monoclinic Ca3Al2Si2 in C2/m, indium on the aluminum site, site fraction 1/10 by HSE06 -> density of states within about 0.4 eV of the Fermi energy 0.236 states/eV per atom
tetragonal TaVW4Mo2 in P-4m2 by r2SCAN+SOC -> density of states within about 0.4 eV of the Fermi energy 0.427 states/eV per atom
MgMnAu14 in P4/mmm by r2SCAN+rVV10 -> density of states within about 0.4 eV of the Fermi energy 0.302 states/eV per atom, spin polarisation in the vicinity of the Fermi level -8.03 %, maximum spin magnetic moment on a single atom 4.480 μ_B
trigonal Sc6IrSb2 in P31m by PBEsol -> density of states within about 0.4 eV of the Fermi energy 1.096 states/eV per atom
Co4Sb4TeS3 in P1 by r²SCAN (remark: doubtful: the average over energy may be far from the value at the Fermi level itself, and can even change the other way) -> density of states within about 0.4 eV of the Fermi energy 0.229 states/eV per atom
rhombohedral Mg4YCu2 in R-3m, neutral carbon at an interstitial site, 28-atom supercell by rMS-RPBEl -> density of states within about 0.4 eV of the Fermi energy 0.377 states/eV per atom
rhombohedral Ti2S3 in R-3, chlorine on the sulfur site, site fraction 1/18 by PBEsol -> density of states within about 0.4 eV of the Fermi energy 0.613 states/eV per atom
Ba2SrFe3O9 in P-3m1 by r2SCAN+rVV10 -> density of states within about 0.4 eV of the Fermi energy 0.158 states/eV per atom, spin polarisation in the vicinity of the Fermi level 31.20 %, maximum spin magnetic moment on a single atom 3.404 μ_B
orthorhombic Ru4RhNi3 in Imm2 by HSE06 -> density of states within about 0.4 eV of the Fermi energy 0.817 states/eV per atom
tetragonal CaPd12Sn3 in P4/mmm, gold on the palladium site (site 2 of 5), 4.17% Au doping by r²SCAN -> density of states within about 0.4 eV of the Fermi energy 0.402 states/eV per atom
tetragonal Sr2PdIn2Sn4 in I4/mmm by LDA -> density of states within about 0.4 eV of the Fermi energy 0.493 states/eV per atom
NbRu3Si2 in P4/mmm, Ni substituting for Ru (13-fold site), 1 in 12 by PBEsol -> density of states within about 0.4 eV of the Fermi energy 0.521 states/eV per atom
B2 NiMn in Pm-3m by r2SCAN-L -> density of states within about 0.4 eV of the Fermi energy 0.633 states/eV per atom, spin polarisation in the vicinity of the Fermi level -48.84 %, maximum spin magnetic moment on a single atom 3.711 μ_B
tetragonal Pd9CuIn2 in P4/mmm, neutral indium on the palladium site (site 1 of 4), 24-atom supercell by HSE06 -> density of states within about 0.4 eV of the Fermi energy 0.461 states/eV per atom
VCo2Ga3 in P4/mmm, neutral V-on-Co antisite, 24-atom cell by r²SCAN (remark: doubtful) -> density of states within about 0.4 eV of the Fermi energy 0.498 states/eV per atom, spin polarisation in the vicinity of the Fermi level 5.09 %, net magnetic moment of the simulation cell (spin only) 7.19 μ_B, maximum spin magnetic moment on a single atom 1.793 μ_B
6R-TaSe2, rhodium on the tantalum site (site 1 of 2), site fraction 1/8 by r²SCAN (remark: doubtful: the cells may differ in a second way, such as a distortion that only some of them made, so their differences needn't come from the stated change) -> density of states within about 0.4 eV of the Fermi energy 0.434 states/eV per atom
orthorhombic BaGa2Si2 in Cmcm, neutral oxygen at an interstitial site, 30-atom supercell by r²SCAN -> density of states within about 0.4 eV of the Fermi energy 0.140 states/eV per atom
tetragonal CsKAg2F6 in I422 by PBEsol -> density of states within about 0.4 eV of the Fermi energy 0.262 states/eV per atom
monoclinic Co5NiAl6 in P2/m by SG4 -> density of states within about 0.4 eV of the Fermi energy 0.546 states/eV per atom
Sc2HfRu3 in P4/mmm, neutral H interstitial, 24-atom cell by MS0 -> density of states within about 0.4 eV of the Fermi energy 0.515 states/eV per atom
tetragonal CaLa2SbN in P4/mmm by HSE12 -> density of states within about 0.4 eV of the Fermi energy 0.477 states/eV per atom
tetragonal Ta5W3 in P4/mmm, neutral tungsten on the tantalum site (site 2 of 3), 32-atom supercell by PBEsol -> density of states within about 0.4 eV of the Fermi energy 0.845 states/eV per atom
rhombohedral HfFeNi4 in R3m by HSE12s (remark: doubtful: the cell isn't fully relaxed) -> density of states within about 0.4 eV of the Fermi energy 0.439 states/eV per atom, spin polarisation in the vicinity of the Fermi level -24.22 %, maximum spin magnetic moment on a single atom 3.491 μ_B, formation energy referenced to the F-43m phases of HfFe5 and HfNi5 -85.74 meV atom⁻¹
cubic AlFe26 in Fm-3m by r²SCAN -> density of states within about 0.4 eV of the Fermi energy 0.814 states/eV per atom, spin polarisation in the vicinity of the Fermi level -68.43 %, maximum spin magnetic moment on a single atom 2.923 μ_B